First-principles data

the reaction 82/3 CuAl2(s) + [Cu(iPr-amd)]2(g) → 16/3 Al4C3(s) + 88/3 CuAl(s) + 4 AlN(s) + 17 H2(g) (iPr-amd: N,N'-diisopropylacetamidinate) was studied in optB88-vdW//rev-vdW-DF2 (remark: this method missed its lab check, putting depositions too far uphill), where its electronic reaction energy equals -18.00 eV, its reaction free energy with each gas at 1 bar (200 °C) equals -29.10 eV, its reaction free energy with each gas at 1 bar (300 °C) equals -30.56 eV and its reaction free energy with each gas at 1 bar (400 °C) equals -32.05 eV.